According to rev-vdW-DF2, NbF$_{4}$ on the Si-terminated (10$\bar{1}$2) surface of NbSi$_{2}$ (remark: some starts fell apart, so it may be short-lived) has a ΔE$_{ZPE}$ upon adsorption of 0.03 eV, a q$_{Bader}$(ads) of -0.65 e, a work function change upon adsorption at one adsorbate per 1.53 nm² of 0.24 eV and a largest harmonic frequency of the adsorbed species of 664 cm-1. At the rev-vdW-DF2 level, the Si-terminated TiSi(210) slab with Si$_{2}$H$_{6}$ adsorbed (bulk axes b < c < a) (remark: an adsorbate has partly split) shows a ΔE$_{ZPE}$ upon adsorption of 0.05 eV, a q$_{Bader}$(ads) of -0.78 e, a work function change upon adsorption at one adsorbate per 0.97 nm² of 0.37 eV and a largest harmonic frequency of the adsorbed species of 2078 cm-1. At the rev-vdW-DF2 level, surface-bound Al(N(CH$_{3}$)$_{2}$)F$_{2}$ on Al$_{3}$Ta (110), Al-terminated shows a ΔE$_{ZPE}$ upon adsorption of 0.02 eV, a q$_{Bader}$(ads) of -0.84 e, a work function change upon adsorption at one adsorbate per 1.4 nm² of 0.00 eV and a largest harmonic frequency of the adsorbed species of 2996 cm-1. According to rev-vdW-DF2, SiH$_{2}$Cl$_{2}$ on the Si/Ti-terminated C54 TiSi$_{2}$(131) surface (a < b < c setting) (remark: some starts fell apart, so it may be short-lived) has a ΔE$_{ZPE}$ upon adsorption of -0.05 eV, a q$_{Bader}$(ads) of -0.87 e, a work function change upon adsorption at one adsorbate per 1.11 nm² of 0.53 eV and a largest harmonic frequency of the adsorbed species of 2104 cm-1.